DFT results

Q: What does r2SCAN+rVV10 give for the reaction O-GaEt2* + N2H4 → O-GaEt(NHNH2)* + C2H6 (co-reactant's ligand exchange; following O-H* + GaEt3 → O-GaEt2* + C2H6; the grafted Ga is bonded to one O and one OH of the surface) on α-cristobalite SiO2(101) with 4.9 single silanols per nm² (1.63 nm² cell) (remark: not checked against measurements; includes a rearrangement of the surface)?
A: The energy of adsorption of the unreacted species (exothermic taken as negative) is -1.18 eV.

Task: estimate the r2SCAN+rVV10 result for the reaction GeH3SiH3(g) + H* → GeH3* + SiH4(g) (exchange with a surface group; the molecule's Ge atom gives one of its own H atoms to the leaving group, and takes the surface's) at a surface Ge atom on H-covered Ge(110) (1.36 nm² cell) (remark: not checked against measurements).
Answer: precursor-state adsorption energy before reaction (negative = bound) -0.24 eV, E(separated products) − E(separated reactants) -0.36 eV, product-complex energy relative to the separated reactants (products adsorbed, not yet desorbed) -0.50 eV and desorption energy of the gaseous product 0.14 eV

Q: What does HSE06-D3(BJ)//r2SCAN+rVV10 give for the etch step PF3(g) → F (on 1 Si) + PF2 (on 1 Si), with the surface's Si-Si and Si-Si parted, and Si-Si formed (PF3 breaking its P-F bond) on clean Si(111)-(2×2) adatom–rest-atom surface (A = 1.54 nm² per surface cell) (remark: not checked against measurements)?
A: The adsorption energy of the unreacted molecule (negative = exothermic) is -0.42 eV, the energy of reaction, separated reactants to product is -1.91 eV and the energy of reaction ΔE_r for the same dissociation to the most energetically favorable product found (referenced to separated reactants, bonding not necessarily as written) is -2.19 eV.

Task: estimate the rev-vdW-DF2//r2SCAN+rVV10 result for the reaction N-SiH2Cl* + H → N-SiH2* + HCl (ligand's removal by a hydrogen atom; following N-H* + SiH2Cl2 → N-SiH2Cl* + HCl; the grafted Si is bonded to one NH of the surface) on β-Si₃N₄(0001) surface with 6.0 NH₂/nm² and 6.0 NH/nm² (lateral cell area of 1.50 nm²) (remark: not checked against measurements).
Answer: precursor-state adsorption energy before reaction (negative = bound) -0.19 eV, E(separated products) − E(separated reactants) 0.21 eV, product-complex energy relative to the separated reactants (products adsorbed, not yet desorbed) 0.08 eV and desorption energy of the gaseous product 0.13 eV